r2SCAN+U predicts that MgMnO2 [R-3m] has a largest atom-resolved magnetic moment of 4.24 μ_B, a μ_0M of 0.00 T and an E(lowest non-FM order) − E(FM) of -43 meV per magnetic atom. r2SCAN+rVV10 gives Fe2PdS4 [Cmmm] a largest atom-resolved magnetic moment of 3.52 μ_B, a μ_0M of 0.09 T and a magnitude of the spin polarization at the Fermi level of 5 %. r2SCAN gives Sr3YFeN4 [P21/m] a largest atom-resolved magnetic moment of 1.87 μ_B and an E(lowest non-FM order) − E(FM) of -45 meV per magnetic atom. r2SCAN gives Y9C [R-3m] a largest atom-resolved magnetic moment of 0.38 μ_B, a μ_0M of 0.00 T, a magnitude of the spin polarization at the Fermi level of 0.00 % and an E(lowest non-FM order) − E(FM) of -37 meV per magnetic atom. r2SCAN gives Ba3IrO5 [Pnma] a largest atom-resolved magnetic moment of 1.11 μ_B, a μ_0M of 0.00 T and an E(lowest non-FM order) − E(FM) of -9 meV per magnetic atom. r2SCAN+U gives LiCrHP2O7 [P-1] a largest atom-resolved magnetic moment of 3.11 μ_B, a μ_0M of 0.00 T and an E(lowest non-FM order) − E(FM) of -2 meV per magnetic atom. r2SCAN predicts that GaHf3N5 [C2/m] (remark: the magnetic order is undecided) has a largest atom-resolved magnetic moment of 0.18 μ_B, a μ_0M of 0.02 T, a magnitude of the spin polarization at the Fermi level of 63 % and an E(lowest non-FM order) − E(FM) of 0.0 meV per magnetic atom. r2SCAN+rVV10 gives ZrV2S5 [P-1] a largest atom-resolved magnetic moment of 1.81 μ_B, a μ_0M of 0.00 T and a magnitude of the spin polarization at the Fermi level of 0.00 %. r2SCAN gives LaCoSi2 [Cmcm] (remark: the magnetic order is undecided) a largest atom-resolved magnetic moment of 0.55 μ_B, a μ_0M of 0.00 T, a magnitude of the spin polarization at the Fermi level of 0.00 % and an E(lowest non-FM order) − E(FM) of -2 meV per magnetic atom. r2SCAN gives Ba3V4Ag3 [Cmmm] a largest atom-resolved magnetic moment of 2.22 μ_B, a μ_0M of 0.00 T and a magnitude of the spin polarization at the Fermi level of 0.00 %. r2SCAN gives Eu3Dy2Si3 [I4/m] (remark: 4f moments left out) a largest atom-resolved magnetic moment of 6.90 μ_B, a μ_0M of 0.00 T, a magnitude of the spin polarization at the Fermi level of 0.00 % and an E(lowest non-FM order) − E(FM) of -5 meV per magnetic atom. r2SCAN+U predicts that V3O4 [P2/c] has a largest atom-resolved magnetic moment of 2.05 μ_B, a μ_0M of 0.00 T and an E(lowest non-FM order) − E(FM) of -93 meV per magnetic atom. r2SCAN gives ZrVZn [P4mm] a largest atom-resolved magnetic moment of 1.62 μ_B, a μ_0M of 0.00 T and a magnitude of the spin polarization at the Fermi level of 0.00 %. r2SCAN predicts that Sr3Nb2As4 [P2] has a largest atom-resolved magnetic moment of 0.29 μ_B, a μ_0M of 0.01 T, a magnitude of the spin polarization at the Fermi level of 10 % and an E(lowest non-FM order) − E(FM) of -9 meV per magnetic atom. r2SCAN+U predicts that ZrTiO3 [C2] has a largest atom-resolved magnetic moment of 1.12 μ_B, a μ_0M of 0.00 T and an E(lowest non-FM order) − E(FM) of -81.9 meV per magnetic atom. r2SCAN gives ScSi2O6 [C2/c] (remark: the magnetic order is undecided) a largest atom-resolved magnetic moment of 0.57 μ_B, a μ_0M of 0.05 T and an E(lowest non-FM order) − E(FM) of 0.0 meV per magnetic atom. r2SCAN predicts that SrCoMnN2 [Cmcm] has a largest atom-resolved magnetic moment of 3.14 μ_B, a μ_0M of 0.41 T, a magnitude of the spin polarization at the Fermi level of 30 % and an E(lowest non-FM order) − E(FM) of -16 meV per magnetic atom. r2SCAN+U gives Ni2TiSiO6 [P-1] a largest atom-resolved magnetic moment of 1.70 μ_B, a μ_0M of 0.00 T and an E(lowest non-FM order) − E(FM) of -5 meV per magnetic atom. r2SCAN predicts that BaCaTc2O6 [R3] has a largest atom-resolved magnetic moment of 1.49 μ_B, a μ_0M of 0.00 T and an E(lowest non-FM order) − E(FM) of -334 meV per magnetic atom. r2SCAN gives Mn2Co4Ga [P63/mmc] a largest atom-resolved magnetic moment of 3.26 μ_B, a μ_0M of 1.75 T, a magnitude of the spin polarization at the Fermi level of 29 % and an E(lowest non-FM order) − E(FM) of 80 meV per magnetic atom. r2SCAN gives VCu2Zn [Pmmm] (remark: the magnetic order is undecided) a largest atom-resolved magnetic moment of 0.71 μ_B, a μ_0M of 0.00 T, a magnitude of the spin polarization at the Fermi level of 1 % and an E(lowest non-FM order) − E(FM) of -4 meV per magnetic atom. r2SCAN gives TaCo6Ga [Fm-3m] (remark: the magnetic order is undecided) a largest atom-resolved magnetic moment of 1.56 μ_B, a μ_0M of 0.00 T, a magnitude of the spin polarization at the Fermi level of 0.00 % and an E(lowest non-FM order) − E(FM) of -2 meV per magnetic atom. r2SCAN+rVV10 predicts that K2MnTe2 [Ibam] has a largest atom-resolved magnetic moment of 4.28 μ_B, a μ_0M of 0.00 T and an E(lowest non-FM order) − E(FM) of -132 meV per magnetic atom. r2SCAN+U predicts that Ni7Mn23O40 [C2] has a largest atom-resolved magnetic moment of 4.01 μ_B, a μ_0M of 1.25 T and an E(lowest non-FM order) − E(FM) of -28 meV per magnetic atom. r2SCAN+rVV10 gives NiMo3Te3 [P21/m] a largest atom-resolved magnetic moment of 0.70 μ_B, a μ_0M of 0.00 T and a magnitude of the spin polarization at the Fermi level of 0.00 %. r2SCAN predicts that ZrMnSb [F-43m] has a largest atom-resolved magnetic moment of 2.81 μ_B, a μ_0M of 0.37 T, a magnitude of the spin polarization at the Fermi level of 96 % and an E(lowest non-FM order) − E(FM) of 92 meV per magnetic atom. r2SCAN gives SrCuF6 [P-1] a largest atom-resolved magnetic moment of 0.55 μ_B, a μ_0M of 0.00 T and an E(lowest non-FM order) − E(FM) of -5 meV per magnetic atom. r2SCAN predicts that MnFeIr4Al2 [P4/mmm] has a largest atom-resolved magnetic moment of 3.81 μ_B, a μ_0M of 0.96 T, a magnitude of the spin polarization at the Fermi level of 97 % and an E(lowest non-FM order) − E(FM) of 98.3 meV per magnetic atom. r2SCAN+U+rVV10 gives FeGeF7 [C2221] a largest atom-resolved magnetic moment of 4.09 μ_B, a μ_0M of 0.00 T and an E(lowest non-FM order) − E(FM) of -45 meV per magnetic atom. r2SCAN gives Ti2RuSi [P31m] (remark: the magnetic order is undecided) a largest atom-resolved magnetic moment of 0.15 μ_B, a μ_0M of 0.00 T, a magnitude of the spin polarization at the Fermi level of 3 % and an E(lowest non-FM order) − E(FM) of 0.0 meV per magnetic atom. r2SCAN predicts that Na3Mn2P3 [P21/m] has a largest atom-resolved magnetic moment of 3.65 μ_B, a μ_0M of 0.00 T, a magnitude of the spin polarization at the Fermi level of 0.00 % and an E(lowest non-FM order) − E(FM) of -445 meV per magnetic atom. r2SCAN gives Cu2PdGeO5 [P21] a largest atom-resolved magnetic moment of 0.61 μ_B, a μ_0M of 0.00 T and an E(lowest non-FM order) − E(FM) of -32 meV per magnetic atom.